First-principles data

When K₂BaCu(NO₂)₆ (dipotassium barium hexanitrocuprate(II)) [Fmmm, No. 69] is calculated with r2SCAN+U, the volume magnetization μ_0M is 0.037 T.
We ran r2SCAN meta-GGA on Al3 Ir2 Mg2 [C2/m, No. 12] and found that its formation energy from the elements is -0.6 eV per atom.